Simulation summary

Q: What does ωB97M-V/SMD//B3LYP-D4 give for intermediate 2 of Ti-O bond cleavage of Ti(OH)3-OTi(OH)3, a cluster model of TiO2, by H2O2 in water with the O-O bond of H2O2 kept intact (3 further explicit waters, etchant at 1 mol/L, a path on which the metal first binds the new group; at this point: with the bond whole and a new group other than water on the metal)?
A: The Ti-O Wiberg bond order (bond to the leaving group) is 1.16.

Q: What does ωB97M-V/SMD//B3LYP-D4 give for the second intermediate in the aqueous cleavage of the Ti-O bond of TiF3-OSi(OH)3 (a cluster model of a silicate of Ti) by HF2⁻ (3 further explicit waters, etchant at 1 mol/L, a path on which the metal first binds the new group; at this point: with the bond whole and a new group other than water on the metal)?
A: The Ti-O Wiberg bond order (bond to the leaving group) is 0.72, the IAO charge on the central Ti atom is 1.63 e and the IAO charge on the leaving O is -0.95 e.